DFT results

compound  case  method  remark  result
SiGe (space group F-43m) doped with 2.2×10²⁰ cm⁻³ B occupying 0.926% of the Ge sublattice  ordered alloy, periodically repeated neutral dopants, lattice constants fixed at the undoped r2SCAN values, no SOC  DFT (r2SCAN)  the same calculation in HSE06 missed its lab check  optical effective mass of the undoped host at the same hole concentration in the rigid-band approximation 0.288 m_0; bare plasma frequency ωp of the pristine host under rigid-band p-type doping to the same carrier density 1.02 eV
the gas-phase dissociative ionization e⁻ + MnH(CO) → Mn(CO) + H⁺ + 2 e⁻  -  CCSD(T)//ωB97X-D3(BJ)  not checked against measurements; spin-contaminated; a ligand is only loosely held, with no true bond  reaction threshold energy from thermochemistry at 0 K 15.64 eV